Computed values

When the reaction ZrBr* + 3 F* → ZrF3Br(g) at the added Zr atom (originally bonded to 6 F) on β-ZrF4(100) with one added ZrF4 unit (1.54 nm² cell) is calculated with r²SCAN+rVV10 (remark: not checked against measurements), the energy required for desorption of the etch product is 1.94 eV.
We ran RPBE//r²SCAN+rVV10 on the reaction AlCl3(PMe3)* + 3 H* (on O) → Al vacancy holding 3 H + AlCl3(PMe3)(g) at a top Al atom (originally bonded to 3 O) on a-Al₂O₃ surface, no adsorbates (1.11 nm^2 surface supercell) (remark: not checked against measurements; a state may be metastable; one patch of a glass that a learned potential made) and found that its energy required for desorption of the etch product is 0.75 eV.
We ran r²SCAN+rVV10 on the reaction Li(CF3COO)* → Li vacancy + Li(CF3COO)(g) at a top Li atom (originally bonded to 5 F) on (100) LiF (1.18 nm^2 surface supercell) (remark: not checked against measurements) and found that its energy required for desorption of the etch product is 3.27 eV.
When the reaction Hf(HCOO)2* + 2 F* → Hf vacancy + HfF2(HCOO)2(g) at a top Hf atom (originally bonded to 6 F) on a-HfOF₂ (1.39 nm^2 surface supercell) is calculated with RPBE//r²SCAN+rVV10 (remark: not checked against measurements; a state may be metastable; one site of one small amorphous model), the energy required for desorption of the etch product is 0.86 eV.
When the reaction Al(py)* + 3 F* → Al vacancy + AlF3(py)(g) (py = pyridine) at a top Al atom (originally bonded to 6 F) on (011̄2) surface of α-AlF₃ at its hexacoordinate site (1.92 nm^2 surface supercell) is calculated with HSE06-D3(BJ)//r²SCAN+rVV10 (remark: not checked against measurements; a state may be metastable), the energy required for desorption of the etch product is 5.20 eV.
When the reaction CoCl2(PMe3)2* + 2 H* (on O) → Co vacancy holding 2 H + CoCl2(PMe3)2(g) at a top Co atom (originally bonded to 5 O) on bare CoO(100) (1.42 nm² cell) is calculated with rev-vdW-DF2//r²SCAN+rVV10 (remark: not checked against measurements; a structure isn't fully relaxed; another spin state is close in energy; its electronic state is in doubt), the energy required for desorption of the etch product is 2.35 eV.
We ran rev-vdW-DF2//r²SCAN+rVV10 on the reaction Hf(CH3)3* + F* → Hf vacancy + HfF(CH3)3(g) at a top Hf atom (originally bonded to 6 F) on (1̄11) HfF₄ (1.78 nm^2 surface supercell) (remark: not checked against measurements) and found that its energy required for desorption of the etch product is 1.69 eV.
When the reaction Sn(NH3)* + 4 F* → Sn vacancy + SnF4(NH3)(g) at a top Sn atom (originally bonded to 5 O and 1 F) on rutile-structured SnO₂(110) after surface fluorination to 9.3 F/nm² (1.29 nm^2 surface supercell) is calculated with rev-vdW-DF2//r²SCAN+rVV10 (remark: not checked against measurements; a state may be metastable; sensitive to the slab's thickness), the energy required for desorption of the etch product is 4.40 eV.
We ran RPBE//r²SCAN+rVV10 on the reaction Hf(acac)* + 3 F* → Hf vacancy + HfF3(acac)(g) at a top Hf atom (originally bonded to 6 F; already out on the surface, 6.3 Å from its lattice site) on HfO₂(1̄11) (monoclinic, fluorinated surface, 18.3 F/nm²) (after surface restructuring, in a cell of 1.31 nm²) (remark: not checked against measurements; the surface has many rebuilt forms, and lower ones may exist; the surface is metastable, as it has a lower form) and found that its energy required for desorption of the etch product is 0.50 eV.
We ran RPBE//r²SCAN+rVV10 on the reaction La(OCH3)3* → La vacancy + La(OCH3)3(g) at a top La atom (originally bonded to 8 Cl) on LaCl3(10-10) (1.96 nm² cell) (remark: not checked against measurements; a state may be metastable) and found that its energy required for desorption of the etch product is 1.87 eV.
When the reaction Sn(CH3CN)2* + 4 F* → Sn vacancy + SnF4(CH3CN)2(g) at a top Sn atom (originally bonded to 6 F) on (001) SnF₄ (1.65 nm^2 surface supercell) is calculated with rev-vdW-DF2//r²SCAN+rVV10 (remark: not checked against measurements; a state may be metastable), the energy required for desorption of the etch product is 3.75 eV.
We ran RPBE//r²SCAN+rVV10 on the reaction In(acnac)2* + F* → In vacancy + InF(acnac)2(g) (acnac = 4-iminopent-2-en-2-olate) at a top In atom (originally bonded to 6 F) on InF3(01-12) (1.17 nm² cell) (remark: not checked against measurements; a state may be metastable; crowded by its periodic images) and found that its energy required for desorption of the etch product is 1.39 eV.
When the reaction SrI2* → Sr vacancy + SrI2(g) at a top Sr atom (originally bonded to 7 F) on (111) SrF₂ (1.29 nm^2 surface supercell) is calculated with rev-vdW-DF2//r²SCAN+rVV10 (remark: not checked against measurements; a state may be metastable), the energy required for desorption of the etch product is 5.76 eV.
We ran rev-vdW-DF2//r²SCAN+rVV10 on the reaction Mn(Me2amd)* + Cl* → Mn vacancy + MnCl(Me2amd)(g) (Me2amd = N,N'-dimethylacetamidinate) at a top Mn atom (originally bonded to 5 Cl) on (101̄4) MnCl₂ (1.58 nm^2 surface supercell) (remark: not checked against measurements) and found that its energy required for desorption of the etch product is 2.26 eV.
We ran HSE06-D3(BJ)//r²SCAN+rVV10 on the reaction Hf(OCH3)* + 3 F* → HfF3(OCH3)(g) at the added Hf atom (originally bonded to 6 F) on HfF₄(100) surface with one added formula unit of HfF₄ (1.52 nm^2 surface supercell) (remark: not checked against measurements) and found that its energy required for desorption of the etch product is 1.89 eV.
When the reaction Ba(CO)* + 2 F* → Ba vacancy + BaF2(CO)(g) at a top Ba atom (originally bonded to 7 F) on (111) BaF₂ (1.48 nm^2 surface supercell) is calculated with r²SCAN+rVV10 (remark: not checked against measurements), the energy required for desorption of the etch product is 5.91 eV.
We ran RPBE//r²SCAN+rVV10 on the reaction Mg(OH)2* → Mg vacancy + Mg(OH)2(g) at a top Mg atom (originally bonded to 5 Cl) on MgCl2(10-14) (1.56 nm² cell) (remark: not checked against measurements) and found that its energy required for desorption of the etch product is 3.68 eV.
We ran HSE06-D3(BJ)//r²SCAN+rVV10 on the reaction Ga(CF3COO)2* + F* → Ga vacancy + GaF(CF3COO)2(g) at a top Ga atom (originally bonded to 3 F and 2 O) on fluorinated beta-Ga₂O₃(010), 11.6 F/nm² (1.37 nm^2 surface supercell) (remark: not checked against measurements; the surface is metastable, as it has a lower form) and found that its energy required for desorption of the etch product is 5.34 eV.
When the reaction YH3* → Y vacancy + YH3(g) at a top Y atom (originally bonded to 3 O and 3 F) on fluorinated bixbyite Y2O3(111), with 3.1 F per nm² (1.94 nm² cell) is calculated with r²SCAN+rVV10 (remark: not checked against measurements), the energy required for desorption of the etch product is 8.77 eV.